DFT results

Calculations on cubic MnS2 (space group Fd-3m, no. 227) with r²SCAN yield a net magnetic moment μ of 1.00 μ_B/atom.
Calculations on Ti4GaC3 (space group P63/mmc) with r²SCAN yield a real permittivity ε′ at 633 nm of 4.2 and an imaginary part of the dielectric constant at a wavelength of 633 nm of 24.
Calculations on tetragonal TbOAt (space group P4/nmm, no. 129) with r2SCAN+rVV10 yield an electron band mass of 1.50 m₀.
Calculations on monoclinic Cu3Ag2Zn4 (space group C2/m, no. 12) with r²SCAN yield a 450 nm reflectance of 56 %, a 550 nm reflectance of 66 %, a 633 nm reflectance of 81 % and a 650 nm reflectance of 85 %.